DFT results

Cleavage along a (111) plane decorated with O interstitials in cubic rhodium (Fm-3m, #225) (4.0 O atoms/nm² (1 per 4 primitive in-plane cells), charge-neutral supercell, cleavage plane between atomic layers 2.19 Å apart, O in the crystal prior to cleavage) was studied in DFT (r2SCAN) (remark: r2SCAN probably overstates the clean faces' magnetism), where its Bader charge on O equals -0.87 e, its shortest O-Rh interatomic distance equals 1.893 Å and its dilation normal to the plane of the sheet equals 0.37 Å.
The (P_Si + Sc_Si) complex in 4H-silicon carbide (4H polytype, charge +1, spin 1/2, on the quasi-cubic site of Si and the quasi-cubic site of Si, about C1 symmetry, nucleus: Sc with 5 C at 2.09 to 2.93 Å, part of the defect, 2.15 Å from the atom with the most spin) was studied in DD-PBE0 on HSE06 geometries (remark: transition-metal guests' couplings missed their lab check; rough, as it's sensitive to the k-mesh), where its isotropic ⁴⁵Sc hyperfine coupling constant A_iso equals 7.92 MHz and its (A∥ − a_iso)/2 for the ⁴⁵Sc nucleus equals 30.2 MHz.